r2SCAN+rVV10 predicts that an inhibitor layer of (dimethylamino)dimethyl(3,3,3-trifluoropropyl)silane (bound by SiMe2(C2H4CF3)(NMe2) → SiC7H15NF3* + ½ H2) on Mo (110), bare (surface cell area 1.54 nm², 0.7 molecules nm⁻²) has a van der Waals surface coverage of 0.36, a maximum opening diameter of 7.4 Å and an average layer height above the surface, taken at the molecules' uppermost atoms of 5.4 Å.
r2SCAN+rVV10 predicts that an inhibitor layer of benzoic acid (bound by PhCOOH + OH* → C7H5O2* + H2O) on amorphous HfO<sub>2</sub> surface with an OH density of 6.7 nm⁻² (surface cell area 1.19 nm², 0.8 molecules nm⁻²) (remark: one patch of a glass that a learned potential made) has a van der Waals surface coverage of 0.20, a maximum opening diameter of 8.4 Å and an average layer height above the surface, taken at the molecules' uppermost atoms of 4.8 Å.